Simulation summary

At the PET-OMAD-S+D3(BJ) (machine-learned potential) level, hexagonal WMoS2Te2 (space group P-6m2, #187) (-1% axial strain in the [0001] direction) shows a minimum optical phonon frequency ω_min at the Γ point (imaginary modes negative) of 40.19 cm^-1.

According to PBEsol, a sheet of PbSe has an EA of 3.28 eV.